First-principles data

A (001)-oriented surface of Cs₃Li₂SiSe₂ [#111] was studied in DD-RSH-CAM, as a correction to r2SCAN+rVV10, where its ionisation energy by DD-RSH-CAM equals 1.93 eV and its electron affinity by DD-RSH-CAM equals -0.79 eV.

Within DD-RSH-CAM, as a correction to r2SCAN, a (001)-oriented surface of rock-salt magnesium sulfide (atoms: as cut) is found to have an ionisation energy by DD-RSH-CAM of 5.60 eV and an electron affinity by DD-RSH-CAM of 1.14 eV.